Calculated properties

reaction Mo(CH2CHCH2)(Cp)* → Mo(CH2CHCH2)* + (Cp)* on Mo(321) by RPBE//rev-vdW-DF2 (remark: this method puts whole depositions too far uphill) => ΔE of reaction with adsorbates at infinite separation -0.81 eV
elementary step RuO$_{2}$* → RuO* + O* on CO-covered Ru(0001) with 3.9 preadsorbed CO per nm², surface cell area 1.02 nm² by rev-vdW-DF2 (remark: this method puts whole depositions too far uphill) => ΔE of reaction with adsorbates at infinite separation -0.56 eV
bare silicon (001) wafer surface, 2×1 reconstructed, reaction Si2H6(g) → Si2H5* + H* (dissociative adsorption; Si2H5 goes to the Ga atom and H to the Si atom) at the two atoms of one dimer (bare Si and bare Ga), 2.36 nm² surface cell by HSE06-D3(BJ)//r2SCAN+rVV10 (remark: not checked against measurements; its electronic state is in doubt; one fragment hasn't reached its own site; other bonds change too) => E(product) − E(separated reactants) -0.86 eV
the reaction HfI2* + H* → HfI* + HI* on Si-terminated HfSi(210) (axes b < c < a) by rev-vdW-DF2 (remark: this method puts whole depositions too far uphill) => ΔE of reaction with adsorbates at infinite separation 2.32 eV
Si(100)-(2×1), with one H on each dimer atom, reaction Si-H* + Ru(cymene)(chd) → Si-Ru(cymene)(chd·H)* (Ru(cymene)(chd) = (1,3-cyclohexadiene)(p-cymene)ruthenium), 1.18 nm² cell by optB88-vdW//r2SCAN+rVV10 (remark: not checked against measurements; the path runs on past a lower product) => ΔE$_{r}$ for forming the adsorbed products from the non-interacting reactants -0.85 eV
densified glassy SiO$_{2}$, reaction Si-O + HF → Si-F + H-O of one molecule with one Si-O bond, typical-bond average, N = 3 by r2SCAN+rVV10 (remark: this method missed its lab check on reaction energies; the glass is a bond-switching model; at some sites the attacked bond doesn't fully break) => ΔE$_{rxn}$ (vs. free molecule + empty glass, negative = favourable) 0.38 eV
surface dissociation step CH$_{3}$NH* + * → CH$_{2}$NH* + H* on Ni/Si-terminated NiSi(111) by RPBE//rev-vdW-DF2 (remark: not checked against measurements) => ΔE of reaction with adsorbates at infinite separation -0.20 eV
amorphous Al$_{2}$O$_{3}$ with 7.2 OH/nm², reaction O-H* + Si(nPr)Cl3 → O-Si(nPr)Cl2* + HCl (Si(nPr)Cl3 = trichloro(propyl)silane), 1.11 nm² supercell by rev-vdW-DF2//r2SCAN+rVV10 (remark: not checked against measurements; one patch of a glass that a learned potential made; other bonds change too; the slab has a lower form) => ΔE$_{r}$ for forming the adsorbed products from the non-interacting reactants -1.31 eV, overall reaction energy, separated reactants to separated products -0.87 eV, E$_{des}$ of the gaseous product 0.45 eV
disordered RuO2 layer on Ru(0001), with 3.8 OH per nm² (a model of ruthenium's native oxide), reaction O-H* + Ru(EtCp)2 → O-Ru(EtCp)* + EtCpH (Ru(EtCp)2 = bis(ethylcyclopentadienyl)ruthenium) at a full inhibitor layer of (dimethylamino)trimethylsilane (bound by SiMe3(NMe2) + H* → SiC3H9* + C2H7N; 2.5 per nm²), less one molecule per cell,, 1.57 nm² cell by r2SCAN+rVV10 (remark: not checked against measurements; its electronic state is in doubt; one patch of a glass that a learned potential made) => ΔE$_{r}$ for forming the adsorbed products from the non-interacting reactants 1.12 eV
bare C54-TiSi2(001), reaction Ru(dmbd)(CO)3 → Ru(dmbd)(CO)2* + CO* (Ru(dmbd)(CO)3 = tricarbonyl(2,3-dimethylbutadiene)ruthenium), 1.57 nm² cell by rev-vdW-DF2//r2SCAN+rVV10 (remark: not checked against measurements; other bonds change too; the slab has a lower form) => ΔE$_{r}$ for forming the adsorbed products from the non-interacting reactants -2.98 eV
reaction Ni(iPr-dad)2* → Ni(CH3CH(CH3)NCHCHNC(CH3)CH3)(iPr-dad)* + H* on Al/Ni-terminated NiAl(110), iPr-dad: 1,4-diisopropyl-1,4-diazabutadiene by r2SCAN+rVV10//rev-vdW-DF2 (remark: this method puts whole depositions too far uphill) => ΔE of reaction with adsorbates at infinite separation -1.49 eV
TiN(111) capped by 1 ML O in the next-layer N positions, with one in three O bearing H, reaction O-[C5H13O2Si]* + MoO2Cl2 → O-MoO2Cl* + [C5H13O2Si]Cl at a full inhibitor layer of trimethoxy(propyl)silane (bound by Si(nPr)(OMe)3 + H* → SiC5H13O2* + CH4O; 1.8 per nm²), 1.62 nm² supercell by r2SCAN+rVV10 (remark: not checked against measurements; a surface atom is drawn up, over an unknown barrier; other bonds change too) => ΔE$_{r}$ for forming the adsorbed products from the non-interacting reactants -0.02 eV, overall reaction energy, separated reactants to separated products 0.83 eV
the reaction BBB* → B2* + B* on Al/Sc-terminated Al3Sc(111) by optB88-vdW//rev-vdW-DF2 (remark: not checked against measurements; the surface itself rearranges; an adsorbed atom has sunk below the surface) => ΔE of reaction with adsorbates at infinite separation -0.81 eV
reaction MoH2(Cp)* → MoH2* + (Cp)* on Si-terminated Mo3Si(110) by optB88-vdW//rev-vdW-DF2 (remark: this method puts whole depositions too far uphill) => ΔE of reaction with adsorbates at infinite separation 1.65 eV
reaction Ti(N(CH3)2)2Cl* + AlH(CH3)2Cl* → Ti(N(CH3)2)2(CH3)Cl* + AlH(CH3)Cl* on Al-terminated γ-TiAl(110) by RPBE//rev-vdW-DF2 (remark: this method puts whole depositions too far uphill; a bond is so stretched that an adsorbate may be little more than its pieces) => ΔE of reaction with adsorbates at infinite separation 0.10 eV
pristine Co(0001), reaction [C2H5O]* + Hf(NMe2)4 → NMe2* + [C2H5O]Hf(NMe2)3 (Hf(NMe2)4 = tetrakis(dimethylamido)hafnium) at a full inhibitor layer of ethanol (bound by EtOH → C2H5O* + ½ H2; 5.4 per nm²), 1.47 nm² supercell by optB88-vdW//r2SCAN+rVV10 (remark: not checked against measurements; the separated products may be too high) => overall reaction energy, separated reactants to separated products 0.34 eV